DFT results

[r²SCAN] Ni₂ZnSi₂ (02-21) surface [P-3m1, no. 164], spin-paired calculation: work function = 4.68 eV
[r²SCAN] TiMoC₂ (10-14) surface [R-3m, no. 166]: work function = 3.88 eV